Simulation summary

Zr2Co3Si5 in Ibam, no. 72 / r²SCAN / average vacancy-set energy: 1.73 eV
TcIr8 in I4/mmm / r2SCAN+rVV10 / contribution of {001} to the surface area of the equilibrium crystal shape (ECS): 2.9 %
KLuO2 in R-3m / G0W0@r2SCAN / computed difference between the direct and fundamental G0W0 band gaps without excitonic effects: 0.00 eV
hcp copper, spin-paired calculation / r2SCAN+rVV10 / calculated density: 9.34 g/cm3 / cohesion energy: 4.12 eV/atom / D(EF): 0.311 per eV per atom; vs measured: Cu (Fm-3m): cohesive energy = 336 kJ/mol (0 K); Cu (cubic, Fm-3m): density = 8.92 g/cm³ (293 K)
WGe63 in P-43m, no. 215 / r²SCAN / calculated density: 5.39 g/cm3 / ΔE vs. competing phases: 53 meV per atom / cohesion energy: 3.89 eV/atom / D(EF): 0.00 per eV per atom
Sr5Cd3 in I4/mcm / r2SCANh / enthalpy of formation: -0.26 eV/atom
TiVP in Pnma, no. 62 / r²SCAN / B0: 197 GPa
Th2FeAl4Ge2 in I4/mmm, no. 139 / r²SCAN / rigidity modulus: 69 GPa / modulus of elasticity in tension: 166 GPa
CeHf2N4 in Pnma, (001) surface / r2SCAN+rVV10 / ionization potential (IP): 4.48 eV
SrMg3In2 in C2/m, no. 12 / r2SCAN+rVV10 / calculated density: 3.98 g/cm3 / ΔE vs. competing phases: 20 meV per atom / cohesion energy: 2.41 eV/atom / D(EF): 0.37 per eV per atom
HfCuGe2 in P4/nmm, no. 129 / r²SCAN / enthalpy of formation: -0.41 eV/atom
BiTiO3Cl in Pnma, no. 62 / HSE06 / total magnetic moment per atom: 0.00 μ_B/atom
BiCo2O6 in P42/mnm, no. 136 / r²SCAN / maximum atomic magnetic moment μ_max: 1.22 μB / saturation magnetization: 0.35 T / unsigned degree of spin polarisation at EF: 6 % / energy gain of the FM state over the most stable alternative spin configuration: 28 meV per magnetic atom
praseodymium dodecaboride (311) surface in Fm-3m, no. 225 / r²SCAN / electron work function: 4.24 eV
Y5BSe4 in I4/m, no. 87 / r2SCAN+rVV10 / calculated density: 5.57 g/cm3 / ΔE vs. competing phases: 15 meV per atom / cohesion energy: 5.69 eV/atom / D(EF): 0.30 per eV per atom
Cs4RhO5 in P21/m, no. 11 / r²SCAN / atomic volume: 23.4 Å³ per atom